gaseous Rh(O)H, name: hydridooxorhodium by binary-encounter-Bethe (BEB) theory on Hartree-Fock orbitals with an ωB97M-V threshold (remark: not checked against measurements; Hartree-Fock's electronic state may differ from DFT's) → electron-impact TICS at 10 eV 0.0866 Å², electron-impact TICS at 12 eV 0.348 Å², electron-impact TICS at 15 eV 1.09 Å², electron-impact TICS at 20 eV 2.55 Å², electron-impact TICS at 30 eV 4.60 Å², electron-impact TICS at 50 eV 6.34 Å²
aqueous [Cu(NO3)2(H2O)4], octahedral, doublet, ligand bound by 2 O; ligand, in any protonation state: nitrate by ωB97M-V/SMD//B3LYP-D4 with no outer waters → IAO charge on Cu 1.45 e, avg. IAO charge on a bound NO3 ligand -0.82 e, average IAO charge per water ligand 0.05 e, IAO charge on the most positive H 0.436 e, spin density condensed to the copper atom 0.79
reaction RhF2(NH2)(g) + e⁻ → RhF2⁺(g) + NH2(g) + 2e⁻ by r2SCAN-D4//ωB97X-D3(BJ) (remark: not checked against measurements; a ground state's spin is unsure) → 0 K thermochemical limit for the reaction 12.69 eV
amorphous Al2O3 with 7.2 OH per nm², Hf atom (in Cl3Hf; bonded to 3 Cl, and to 3 O of the surface) of the adsorbed product of the step O-H* + HfCl4 → O-HfCl3* + HCl, coverage 0.90 per nm² by r2SCAN ΔSCF on r2SCAN+rVV10 geometries (remark: its lab check passed, but had no case like this; one small patch, and a learned potential made the glass; the surface is metastable, as it has a lower form; its calibration, in a metal, may not carry over; the product may have lower forms; less sure for a transition metal in a compound) → Hf 4f7/2 binding energy (referenced to the vacuum level of the adsorbate-free surface, calibrated to one measured line) 22.21 eV
GaF3(01-12) at its sixfold site, reaction Ga* + F* + Hhfac(g) → Ga(hfac)* + HF(g) at a top Ga atom (originally bonded to 6 F), 2.01 nm² cell by r2SCAN+rVV10 (remark: not checked against measurements) → reaction energy for uptake of the ligand -1.08 eV
baddeleyite-type hafnium oxide, Hf vacancy (VHf), net spin 1 μB at charge +1 and 0 μB at charge 0 by DD-r2SCAN (remark: the same atoms are lower as another defect; such values missed their lab check) → free-to-bound emission linewidth at 0 K (electron capture in charge state +1) 0.60 eV
low-density a-InGaZnO4 (ρ = 5.53 g/cm³), O atom (bonded to 1 In, 1 Ga and 2 Zn; 3.86 Å from the defect) at interstitial H (charge +1; as a hydroxyl; nearest metals Ga at 2.4 Å, In at 2.7 Å, Ga at 2.8 Å, Zn at 2.9 Å and In at 3.5 Å) by LAK on r2SCAN geometries (remark: such values missed their lab check; a learned potential made the glass) → ¹⁷O quadrupolar coupling constant C_Q -1.76 MHz
ligand exchange [Au(H2O)2]⁺ + C6H5N3 → [Au(C6H5N3)(H2O)]⁺ + H2O in water, ligand, in any protonation state: benzotriazole by ωB97M-V/SMD//B3LYP-D4 with 12 explicit outer waters (remark: this method missed its lab check; the method's mean absolute error on like measurements is 1.8 log units) → common logarithm of the equilibrium binding constant at 25 °C 8.5, ΔrG⦵(25 °C) -48.5 kJ/mol
Al/Ta co-doped tetragonal ZrO2 (P42/nmc) with 6.25% Al and 6.25% Ta on the cation sites, stress-free, one quasi-random Zr28Al2Ta2O64 cell by r2SCAN+rVV10 → average QTAIM atomic charge of Al 2.59 e, average QTAIM atomic charge of Zr 2.69 e, average QTAIM atomic charge of Ta 3.04 e, average QTAIM atomic charge of O -1.35 e
gallium nitride (GaN), complex formed by a Ga vacancy and a Sc-on-Ga substitution (VGa–ScGa), net spin 2 μB at charge -1 and 1 μB at charge -2 by HISS + one-dimensional multiphonon theory with HSE06 coupling (remark: from an extrapolated curve; such values missed their lab check badly, and real capture can be far faster) → electron capture cross section by direct multiphonon emission at 300 K for the defect in charge state -1 4.5e-22 cm²
In-Ga-O in the amorphous phase (In:Ga at. ratio 1:1), O atom (of a hydroxyl; neighbours In at 2.07 Å (which has 4 O), In at 2.18 Å (5 O); H at 0.981 Å; 0.98 Å from the defect) at interstitial H (charge +1; as a hydroxyl; nearest metals In at 2.6 Å, In at 2.7 Å, Ga at 2.8 Å, In at 2.8 Å and Ga at 2.9 Å), 1 eV broadening, energy scale calibrated to ZnO's measured peak by LAK with a full core hole on r2SCAN geometries (remark: not checked against measurements; a learned potential made the glass) → O K-edge peak absorption cross section (single peak) 1.30 Mb
the reaction Ni(CH3CH(CH3)NCHCHNC(CH3)CH3)(iPr-dad)* → Ni(iPr-dad)* + CH3CH(CH3)NCHCHNC(CH3)CH3* on Ni/Si-terminated NiSi(111), iPr-dad: 1,4-diisopropyl-1,4-diazabutadiene by harmonic transition-state theory on optB88-vdW//rev-vdW-DF2 (remark: the same calculation in rev-vdW-DF2 missed its lab check on barriers; close to its periodic image, so may depend on the cell's size; the barrier may be far too high, as the path may not begin at the reactant's lowest pose; no saddle was found on the path) → log10 of the forward rate constant in s⁻¹ at 200 °C 1.9, log10 of the forward rate constant in s⁻¹ at 300 °C 3.5, log10 of the forward rate constant in s⁻¹ at 400 °C 4.6
gas-phase reaction TeH(iPr) → Te + C3H8 by PBE0-D3(BJ) (remark: not checked against measurements; the products need a change of spin) → ΔH^‡(298 K), single step 151.6 kJ/mol, ΔS‡ (298 K, 1 bar), one step -5 J/(mol K)
amorphous oxide with a metal composition of In:Ga:Zn = 1:3:6, Ga atom (with a share of the trapped electrons; neighbours O at 1.82, 1.88 and 1.93 Å; nearest metal Ga at 2.35 Å; 4.18 Å from the defect) at interstitial H (charge -1; as a hydroxyl; nearest metals Zn at 2.3 Å, Zn at 2.4 Å, Ga at 2.4 Å, Zn at 2.7 Å and Zn at 2.9 Å) by HSE06 ΔSCF on r2SCAN geometries (remark: not checked against measurements; a learned potential made the glass; metals trap two of the electrons, and in HSE06 such forms are almost never as stable as charge +1; without the cell's charged background, about 0.2 eV higher per unit of positive charge) → core-electron binding energy shift ΔCEBE of Ga 2p from the Ga mean in the defect-free film -0.52 eV
gas-phase reaction Sb(CF3)Cl2 → SbCl2 + CF3 by a collision-limit estimate on r2SCAN-D4//PBE0-D3(BJ) (remark: not checked against measurements) → common logarithm of an upper bound on the high-pressure-limit rate constant in s⁻¹ at 200 °C -3.3, common logarithm of an upper bound on the high-pressure-limit rate constant in s⁻¹ at 300 °C 0.6, common logarithm of an upper bound on the high-pressure-limit rate constant in s⁻¹ at 400 °C 3.3
a shorted capacitor of polar (Pca21) Hf0.5Zr0.5O2 (001) between Hf(0001) electrodes, 8 cation planes thick, ordered alloy, hcp Hf strained to fit the film, abrupt single-domain model, polarization counted from cubic fluorite by LDA on r2SCAN+rVV10 geometries (remark: the same calculation in HSE06 missed its lab check; the electrode is strained by up to 5.1%) → n-type Schottky barrier with polarisation pointing away from the interface 0.76 eV, electron Schottky barrier height with polarization pointing toward the interface 1.13 eV, EF − EV at the interface that the polarisation points away from 3.24 eV, hole Schottky barrier height with polarization pointing toward the interface 2.87 eV
transition state in the aqueous cleavage of the Ge-H bond of GeH(GeH3)2-H (a cluster model of germanium) by water (helped by F⁻), 3 further explicit waters, etchant at 1 mol/L, direct path with no adduct; at this point: Ge-O forms, Ge-H breaks and H transfer by ωB97M-V/SMD//B3LYP-D4 → Wiberg bond order between the central Ge and the leaving H 0.34, IAO net charge q(Ge) of the central atom 0.42 e, IAO partial charge of the leaving hydrogen atom -0.30 e, Ge-O WBO (bond being formed) 0.46
borosilicate glass (Si30B8O72 model, Si:B = 15:4), reaction Si-O + HF → Si-F + H-O of one molecule with one Si-O bond, at one 1.61 Å bond picked as typical, with the attacked Si bonded to 4 O, and the leaving O to 2 Si at an angle of 148° to the bond by transition-state theory on r2SCAN+rVV10 (remark: not checked against measurements; the glass is a bond-switching model; may be several orders of magnitude too high; no tunnelling or back reaction) → decadic logarithm of the rate coefficient in s⁻¹ for a molecule in the site neighbouring the bond at 25 °C -10.7, log10 per-bond rate (s⁻¹, equilibrated with 1 bar of gas, 25 °C) -11.0
SiHBr3(ads) → SiHBr2(ads) + Br(ads) on Si-terminated Mo3Si(110) by harmonic transition-state theory on r2SCAN+rVV10//rev-vdW-DF2 (remark: the same calculation in rev-vdW-DF2 missed its lab check on barriers; it probably has a faster way to split; DFT didn't follow the whole path) → log10 of the forward rate constant in s⁻¹ at 200 °C 12.2, log10 of the forward rate constant in s⁻¹ at 300 °C 12.2, log10 of the forward rate constant in s⁻¹ at 400 °C 12.3, log10 of the reverse rate constant in s⁻¹ at 300 °C, per site at unit coverages 1.1, log10 of the reactive sticking probability at 300 °C -0.1
w-CoO(0001) with a bridging OH density of 5.7 × 10¹⁴ cm⁻² (Co native oxide model), reaction [C2H3O2]* + Ru(tmm)(CO)3 → [C2H3O2]Ru(tmm)(CO)2* + CO (Ru(tmm)(CO)3 = tricarbonyl(trimethylenemethane)ruthenium) at a full inhibitor layer of acetic acid (bound by AcOH + OH* → C2H3O2* + H2O; 5.7 per nm²), 1.40 nm² cell, gas at 10 Pa by transition-state theory on HSE06-D3(BJ)//r2SCAN+rVV10 (remark: not checked against measurements; an unconfirmed saddle; with estimated vibrations) → log10 of the site-normalized net reaction rate in s⁻¹ at 150 °C, with competing channels neglected -23.1, log10 of the site-normalized net reaction rate in s⁻¹ at 250 °C, with competing channels neglected -18.9, log10 of the site-normalized net reaction rate in s⁻¹ at 350 °C, with competing channels neglected -15.9
reaction Ir(cod)Cp(g) + 26 H2O(g) → Ir(s) + 13 CO2(g) + 69/2 H2(g), cod: 1,5-cyclooctadiene by ωB97M-V with measured sublimation enthalpies (remark: this method missed its lab check) → change in enthalpy on reaction, ΔH, at 298 K 10.71 eV
(0001) face of beta-Si3N4 bearing 6.0 NH2 and 6.0 NH species per square nanometre, surface N atom (bonded to H and Si, and to Si of the adsorbate; donating an H bond to N; level with the adsorbate-free surface's top heavy atom) beside the adsorbed product of the step N-SiH2Cl* + H → N-SiHCl* + H2 (earlier: SiH2Cl2 binds at N-H and loses Cl as HCl), coverage 0.67 per nm² by r2SCAN ΔSCF on r2SCAN+rVV10 geometries (remark: its lab check passed, but had no case like this; the product may have lower forms) → N 1s binding energy (referenced to the vacuum level of the adsorbate-free surface, calibrated to one measured line) 401.62 eV, EB(N 1s) − EB(substrate N 1s) 1.20 eV, N 1s initial-state shift vs. the substrate line 0.88 eV, N 1s XPS shift due to final-state effects, measured from the substrate's own peak 0.32 eV
the aqueous cleavage of the Si-O bond of SiF3-OB(OH)2 (a cluster model of borosilicate glass) by HF2⁻, 3 further explicit waters, etchant at 1 mol/L, associative path by r2SCAN-D4/SMD//B3LYP-D4 (remark: this method missed its lab check; the change with temperature is unreliable) → base-10 logarithm of the per-bond Eyring rate in s⁻¹ at 80 °C and an etchant concentration of 1 mol L⁻¹ 9.5
ZrF4(-111) in the β phase, reaction Zr* + 4 F* + 4 Hhfac(g) → Zr vacancy + Zr(hfac)4(g) + 4 HF(g) at a top Zr atom (originally bonded to 6 F), 1.80 nm² cell by rev-vdW-DF2//r2SCAN+rVV10 (remark: r2SCAN+rVV10 missed its lab check on which materials etch) → total reaction energy per atom removed 1.82 eV